r2SCAN gives Ca3 Dy1 S4 (Pmmm) a mean atomic volume of 22.2 Å3/atom.
HSE06 gives K1 Na2 Sb1 Se3 (P213) a calculated minimum direct band gap of 3.14 eV and a calculated fundamental gap including spin–orbit effects of 2.95 eV.
r2SCAN predicts that C3 Re4 W1 (P63/mmc) has a net magnetic moment μ of 0.00 Bohr magnetons per atom.
r2SCAN+rVV10 gives La1 Sb1 Sr3 Te3 (P4/mmm) a mean atomic volume of 36.3 Å3/atom.
r2SCAN predicts that ordered Pt2Ga0.5Al0.5Ge (Pm) has a D_calc of 13.23 g/cc, an E_hull (compound itself excluded from the hull) of 7 meV atom⁻¹, a cohesive energy of 5.31 eV per atom and an electronic density of states at the Fermi level N(EF) of 0.21 per eV per atom.
r2SCAN predicts that Hf3 Sb2 Y1 (P4/nmm) has a D_calc of 10.20 g/cc, an E_hull (compound itself excluded from the hull) of 98 meV atom⁻¹, a cohesive energy of 5.38 eV per atom and an electronic density of states at the Fermi level N(EF) of 0.86 per eV per atom.
r2SCAN gives Bi1 S6 Sc3 (P21/m) a D_calc of 4.24 g/cc, an E_hull (compound itself excluded from the hull) of 46 meV atom⁻¹ and a cohesive energy of 4.90 eV per atom.
r2SCAN+rVV10 gives Hf6Ga3Ge6SiTe2 (Imm2) an elongation of the equilibrium crystal habit of 1.03, a flatness of the equilibrium crystal shape of 4.86, a relative area of the most exposed facet family in the Wulff construction of 72 %, a Wulff-averaged surface energy of 0.68 J/m2, a formation energy of a 5 nm nanoparticle of -0.454 eV per atom and a sphericity (Wulff construction) of 0.62.
r2SCAN predicts that the (132) surface of Zr3Nb2MnGe3 (Immm) has a work function of 4.23 eV.
r2SCAN predicts that O4 Sb1 Tl1 (P21/c) has a D_calc of 8.34 g/cc, an E_hull (compound itself excluded from the hull) of 6 meV atom⁻¹ and a cohesive energy of 3.91 eV per atom.
r2SCAN+U+rVV10 predicts that iron monoxide (FeO) (I4/mmm) has a calculated band gap Eg of 1.75 eV.
r2SCAN gives YSi (Pnma) a shear elastic modulus of 71 GPa and a modulus of elasticity of 171 GPa.